Calculated properties

compound, symmetry, theory, Hill-averaged shear modulus G_H [GPa], E_Hill [GPa], elastic stiffness coefficient c11 [GPa], elastic stiffness coefficient c12 [GPa], elastic stiffness coefficient c13 [GPa], elastic stiffness coefficient c33 [GPa]
hexagonal In-Ag-Al compound InAg6Al, P-6m2, MACE-MPA-0 (machine-learned potential), 24.14, 65.76, 108.0, 65.37, 59.95, 128.9